DFT results

1. tetragonal Hf2ZrCo3 (P4/mmm), (110)-oriented surface, 8.8 Å film: HSE06 density of states N(E) averaged over approximately EF ± 0.2 eV 0.490 states/eV per atom, spin polarization near the Fermi level 11.26 %
2. TiNi3Zn2 (P-3m1), (10-10) surface, 3.5 Å film: LDA density of states N(E) averaged over approximately EF ± 0.2 eV 0.566 states/eV per atom
3. orthorhombic Hf5Ga (Cmmm): SCAN+rVV10 density of states N(E) averaged over approximately EF ± 0.2 eV 1.016 states/eV per atom
4. IrCoNi2Al4 (I4mm), (100) surface, 8.0 Å film: PBEsol density of states N(E) averaged over approximately EF ± 0.2 eV 0.533 states/eV per atom
5. monoclinic Pd8Si2P (C2/m), (110)-oriented surface, 11.6 Å film: HSE06 density of states N(E) averaged over approximately EF ± 0.2 eV 0.284 states/eV per atom
6. rhombohedral VHf2TaC4 (R-3m), (11-20)-oriented surface, 7.9 Å film: LDA density of states N(E) averaged over approximately EF ± 0.2 eV 0.301 states/eV per atom
7. tetragonal Sc2FeAl4Ge2 (I4/mmm), (101)-oriented surface, 7.8 Å film: rev-vdW-DF2 density of states N(E) averaged over approximately EF ± 0.2 eV 0.641 states/eV per atom
8. tetragonal CaGa4 (I4/mmm), (100)-oriented surface, 8.6 Å film: PBEsol density of states N(E) averaged over approximately EF ± 0.2 eV 0.394 states/eV per atom
9. NbVCo2 (P4/mmm): HISS density of states N(E) averaged over approximately EF ± 0.2 eV 0.416 states/eV per atom, spin polarization near the Fermi level -0.81 %, maximum spin magnetic moment on a single atom 1.832 μ_B
10. monoclinic Ba5Mg (C2/m), (100)-oriented surface, 6.8 Å film: r2SCAN density of states N(E) averaged over approximately EF ± 0.2 eV 1.928 states/eV per atom
11. Ba3Ag5, (110) thin film, about 9 Å thick: r2SCAN density of states N(E) averaged over approximately EF ± 0.2 eV 0.555 states/eV per atom
12. Ta4FeZn (P4/mcc), (101) surface, 7.8 Å film: r2SCAN density of states N(E) averaged over approximately EF ± 0.2 eV 1.036 states/eV per atom
13. tetragonal ZrCr2Al4 (I4/mmm), (101)-oriented surface, 7.9 Å film: LDA density of states N(E) averaged over approximately EF ± 0.2 eV 0.674 states/eV per atom
14. tetragonal ZrTa4C5 (I4/mmm), (110)-oriented surface, 9.0 Å film: r2SCAN+SOC density of states N(E) averaged over approximately EF ± 0.2 eV 0.249 states/eV per atom
15. hexagonal ScVB4 (P6/mmm), (11-20)-oriented surface, 7.6 Å film: r2SCAN density of states N(E) averaged over approximately EF ± 0.2 eV 0.394 states/eV per atom
16. Au2Ag3, (100) film, about 10 Å thick, with Cd for the outermost Ag: SG4 (remark: doubtful) density of states N(E) averaged over approximately EF ± 0.2 eV 0.312 states/eV per atom
17. Ta4WC5, (100) thin film, about 14 Å thick ({211} on the underlying cubic axes): PBEsol density of states N(E) averaged over approximately EF ± 0.2 eV 0.440 states/eV per atom
18. AuInSb (F-43m), (110) surface, 4.7 Å film: r2SCAN density of states N(E) averaged over approximately EF ± 0.2 eV 0.439 states/eV per atom
19. tetragonal Sc5GaTe4 (I4/m), (100)-oriented surface, 9.1 Å film: r2SCAN density of states N(E) averaged over approximately EF ± 0.2 eV 0.671 states/eV per atom
20. tetragonal Ga8Sn (I4/mmm), (110)-oriented surface, 6.1 Å film: PBEsol (remark: doubtful) density of states N(E) averaged over approximately EF ± 0.2 eV 0.395 states/eV per atom
21. CoPtNi2Si5 (P3m1), (11-20) surface, 7.5 Å film: LDA density of states N(E) averaged over approximately EF ± 0.2 eV 0.484 states/eV per atom
22. AuAg4 (I4/m), (110) surface, 4.5 Å film: rMGGAC density of states N(E) averaged over approximately EF ± 0.2 eV 0.244 states/eV per atom
23. Sc2CuS, (110) thin film, about 10 Å thick (on the ordered crystal's own axes): PBEsol density of states N(E) averaged over approximately EF ± 0.2 eV 0.768 states/eV per atom
24. tetragonal LaAu2GaSi (P4/nmm): r2SCAN+D3(BJ) density of states N(E) averaged over approximately EF ± 0.2 eV 0.342 states/eV per atom
25. hexagonal Mg3Sc3CuGe2 (P-62m), (10-10)-oriented surface, 18.1 Å film: r2SCAN density of states N(E) averaged over approximately EF ± 0.2 eV 0.418 states/eV per atom
26. monoclinic Sc3Hf2NbN6 (C2/m), (010)-oriented surface, 4.7 Å film: r2SCAN density of states N(E) averaged over approximately EF ± 0.2 eV 0.554 states/eV per atom
27. Ta3In (P4/mmm): HSE06 density of states N(E) averaged over approximately EF ± 0.2 eV 0.427 states/eV per atom, ⟨vF⟩ 4.779 10⁵ m/s
28. trigonal Zr2SeTe3 (P-3m1), 2D sheet, 1 layer: r2SCAN+SOC density of states N(E) averaged over approximately EF ± 0.2 eV 0.152 states/eV per atom
29. tetragonal Pd7In (I4/mmm): SG4 density of states N(E) averaged over approximately EF ± 0.2 eV 1.315 states/eV per atom
30. tetragonal Ti6IrCo (I4/mmm), (100)-oriented surface, 6.4 Å film: r2SCAN (remark: doubtful) density of states N(E) averaged over approximately EF ± 0.2 eV 0.913 states/eV per atom, spin polarization near the Fermi level 13.07 %, maximum spin magnetic moment on a single atom 1.407 μ_B
31. tetragonal Ta5WMo4 (P4/mmm), (110)-oriented surface, 6.8 Å film: HSE06 (remark: doubtful) density of states N(E) averaged over approximately EF ± 0.2 eV 0.744 states/eV per atom
32. MnP-type iridium monosilicide, (010)-oriented surface, 4.9 Å film: LDA density of states N(E) averaged over approximately EF ± 0.2 eV 0.490 states/eV per atom